DFT results

BEEF-vdW run on TiSnO4 in I41/amd (remark: without LO-TO splitting) finished: highest Γ-point phonon frequency = 846 cm^-1
HSE06 hybrid DFT run on MnFeTe2 in P-4m2 finished: theoretical energy band gap = 0.00 eV
RPA@r2SCAN run on ordered Hf0.5Ti0.5Ag in P4mm finished: formation enthalpy = -0.07 eV per atom
r2SCAN+rVV10 run on SrCa5O6 in C2/m finished: formation enthalpy = -3.22 eV per atom